Computed values

r2SCAN predicts that Mn3NbHfGe [P6_3mc, hexagonal] has a K_0 of 113 GPa.
Experiment gives NiFe2O4 (Fd-3m) a bulk modulus of 198.2 GPa. r2SCAN gives NiFe2O4 [Imma] a K_0 of 190 GPa.